Calculated properties

compound & symmetry & system & method & remark & result \\
\hline
Cs2NaMnF6 & C2/m & (100) surface, ending in Cs over F and Cs, from the bulk band edges & r2SCAN+U & - & CBM depth below vacuum 3.02 eV \\
Zr0.875Nb0.125O2 & P21/c & random alloy & r2SCAN meta-GGA & - & formation enthalpy -3.61 eV atom⁻¹ \\
Ac₂SnI₂ & R3̄m & - & r2SCAN+rVV10 & - & electron affinity of the monolayer 3.97 eV; layer height h from lowest to highest nucleus 7.73 Å; relaxation strain of the exfoliated layer 0.0 %; center-to-center distance between adjacent layers in the bulk 10.97 Å; shortest interlayer contact 4.28 Å \\
(101) In₂Sn₃S₇ surface & P2₁/m & Sn termination above S & r2SCAN meta-GGA & - & avg. surface energy γs 0.19 J/m²; average of the principal surface stresses (mean of both faces, tension positive) 0.3 N/m \\
(100) SmOs₄B₄ surface & P4₂/n & B termination above B and Os & r2SCAN meta-GGA & - & electron work function 5.15 eV \\
Sr₂YAg₅S₆ & C2/m & silver vacancy defect (VAg), site 4i at 0.35 0 0.04, in the growth that favours it most & r2SCAN with HSE06 band edges & - & formation energy at the VBM for charge state 0 1.12 eV; formation energy at the VBM for charge state -1 1.18 eV \\
Rb₂Pd₃Se₄ & Fddd & palladium antisite on the rubidium site (PdRb), in the growth that favours it most & r2SCAN+rVV10 with HSE06 band edges & further charges may be stable & formation energy at the VBM for charge state 0 1.57 eV; formation energy at the VBM for charge state -1 2.28 eV \\
sodalite-type Ca₄Al₆O₁₃ & - & oxygen vacancy defect (VO), site 2a at 0 0 0, in the growth that favours it most & r2SCAN with HSE06 band edges & further charges may be stable & formation energy at the VBM for charge state +2 -4.86 eV; formation energy at the VBM for charge state +1 -3.17 eV; formation energy at the VBM for charge state 0 0.63 eV \\
SrAl₂GeO₆ & C2/c & interstitial hydrogen atom (Hᵢ) & HSE06 hybrid DFT & - & transition level ε(+/-) measured from the VBM 4.22 eV; transition level ε(+/-) measured down from the CBM 1.39 eV \\
(101̄1) Ba₃NiTa₂O₉ surface & P3̄m1 & a half layer of NiO₂ termination above BaO, from the bulk band edges & r2SCAN+U & - & IP 5.64 eV \\
Si & - & nickel-gallium pair (Niᵢ–Ga(Si)) & HSE06 hybrid DFT & - & total magnetization for charge state q = 0 1 μB; total magnetization for charge state q = -1 0 μB \\
(100) NiV₂O₆ surface & C2/c & 2 O termination above V and O, from the bulk band edges & HSE06 hybrid DFT & - & IP 9.98 eV \\
(100) Ti₄NbBi₄ surface & I4/m & Bi termination above Ti & r2SCAN meta-GGA & - & tensile surface stress τ averaged over in-plane directions 0.6 N/m \\
Ba2MgSeO6 & Fm-3m & (100) surface, ending in MgSeO4 over O and, on the other side, ending in O over 2 Ba & r2SCAN meta-GGA & - & avg. surface energy γs 1.04 J/m²; filled surface-state level above Ev 0.75 eV; average of the principal surface stresses (mean of both faces, tension positive) 1.7 N/m \\
(001) Cu₃Mo₂O₉ surface & Pnma & O termination above O and Mo, from the bulk band edges & r2SCAN meta-GGA & - & IP 8.14 eV \\
Y₂Co(SO₄)₂(TeO₃)₂ & P1̄ & neutral tellurium vacancy defect (VTe), Te-rich & r2SCAN+U & - & formation energy E_f 6.10 eV \\